First-principles data

formula  case  theory  remark  Hf 4f7/2 CLS relative to the substrate component [eV]
OH-terminated m-HfO<sub>2</sub>(-111) (terminal OH: 2.3 nm⁻², bridging OH: 2.3 nm⁻²)  surface Hf atom (bonded to 6 O, and to N of the adsorbate; 1.5 Å below the adsorbate-free surface's top heavy atom) beside the adsorbed product of the step O-W(NtBu)2(NMe2)* + H2O → O-W(NtBu)2(OH)* + HNMe2 (earlier: W(NtBu)2(NMe2)2 binds at O-H and loses NMe2 as HNMe2), coverage 0.76 per nm²  HSE06 ΔSCF on r²SCAN+rVV10 geometries  its lab check passed, but had no case like this; the product may have lower forms; less sure for a transition metal in a compound  0.25